NbV₄W [#216] by MACE-MPA-0 (machine-learned potential) → polycrystalline longitudinal sound velocity 6.174 km s⁻¹, isotropic aggregate V_S 3.267 km s⁻¹, Debye temperature (elastic) 442.6 K
Li₂TlP [#225] by MACE-MPA-0 (machine-learned potential) → polycrystalline longitudinal sound velocity 3.127 km s⁻¹, isotropic aggregate V_S 1.027 km s⁻¹, Debye temperature (elastic) 132.4 K
HfNi2Ga [Fm-3m] by PET-OMAD-S (machine-learned potential) → polycrystalline longitudinal sound velocity 4.326 km s⁻¹, isotropic aggregate V_S 1.791 km s⁻¹, Debye temperature (elastic) 253.1 K
In₂Ga₄NP₄As [#1] by MACE-MPA-0+D3(BJ) (machine-learned potential) → polycrystalline longitudinal sound velocity 5.049 km s⁻¹, isotropic aggregate V_S 2.680 km s⁻¹, Debye temperature (elastic) 326.2 K
Mg₄ZnS₂Te₂Se [#8] by PBEsol → polycrystalline longitudinal sound velocity 4.452 km s⁻¹, isotropic aggregate V_S 2.153 km s⁻¹, Debye temperature (elastic) 242.3 K
CsRb₃As₄H₄ [#1] by PBEsol (remark: doubtful: it relaxed to a cell whose proportions differ from the given one's by over 8%) → polycrystalline longitudinal sound velocity 2.423 km s⁻¹, isotropic aggregate V_S 1.371 km s⁻¹, Debye temperature (elastic) 154.2 K
Rh₃Cu₆InSn₂ [#12] by PBEsol → polycrystalline longitudinal sound velocity 5.054 km s⁻¹, isotropic aggregate V_S 2.603 km s⁻¹, Debye temperature (elastic) 360.1 K
Ca2AgCd [Fm-3m] by SevenNet-0 (machine-learned potential) → polycrystalline longitudinal sound velocity 3.366 km s⁻¹, isotropic aggregate V_S 1.726 km s⁻¹, Debye temperature (elastic) 191.3 K